Within DFT-r2SCAN, InPdCa [P-62m] is found to have a calculated bandgap of 0.00 eV.